According to HSE (33% exact exchange) defect energies in mass-action equations, a crystal of ZnO grown at anion share 1 and a temperature of 1050 °C, with lithium doping of 10^15.5 per cm³ has an electronic chemical potential μ$_{e}$ at T = 300 K of 0.487 eV, a log₁₀(solubility/cm⁻³) of 20.19 and a thermodynamic supersaturation of -1.35 eV.
At the VASP (PBEsol with hybrid band edges) level, a sample of GeO$_{2}$ with 10^15.3 Al and 10^17.8 F dopant atoms per cubic centimeter that was grown at 1000 °C (anion share 1, hydrogen pressure 10^0 bar) before annealing at 950 °C (remark: hydrogen from H2 or its compound with the anion, whichever gives it the lower chemical potential) shows an electronic chemical potential μ$_{e}$ at T = 300 K of 3.77 eV, a log₁₀(solubility/cm⁻³) of 14.45 and a thermodynamic supersaturation of 0.399 eV.